Formula	Symmetry	System	Theory	Remark	Result	measured
Ba2ZnSeO6	Fm-3m	-	LDA	-	lowest optical phonon frequency at Γ (imaginary shown as negative) 138.4 cm^-1	-
rutile-type chromium dioxide	-	-	LDA	not the ground state	N(E) within ~0.2 eV of E$_{F}$ 0.700 states/eV per atom; maximum spin magnetic moment on a single atom 1.869 Bohr magnetons	-
Sr3Ag2Cd2P4	P-3m1	-	GGA-PBEsol	doubtful: the gap is so narrow that the bands may be crossed or inverted	calculated band gap 0.0 eV	-
Co2 Ge2 La1	I4/mmm	-	r²SCAN	without LO-TO splitting	highest phonon wavenumber at q = 0 (without LO–TO splitting) 283 cm^-1	-
Mg7 Sn1	Fm-3m	-	PET-MAD-S 1.6 (machine-learned potential)	-	lowest optical phonon frequency at Γ (imaginary shown as negative) 96.09 cm^-1	-
ordered Ta$_{1.5}$Nb$_{0.5}$Mo	P4/mmm	-	MACE-MPA-0 (machine-learned potential)	-	ΔE$_{f}$ -0.1 eV/atom	-
Mg4GaSn	P4/mmm	-	GGA-PBEsol	-	ΔE$_{f}$ -0.1 eV/atom	-
dicesium hexachloroplutonate	P-3m1	under biaxial strain of +2.4% in the (11-20) plane	GGA-PBEsol	-	lattice constant a 7.481 angstrom; cell parameter along the c axis 6.174 angstrom; volumetric mass density 4.086 g cm⁻³; average nearest-neighbor distance 2.811 angstrom; smallest first-neighbour distance of cesium 3.643 angstrom; longest Cs–X distance (X = first-shell neighbor) 3.827 angstrom	unstrained Cs2PuCl6 (J1_13 type, P-3m1): a = 7.44, c = 6.04 Å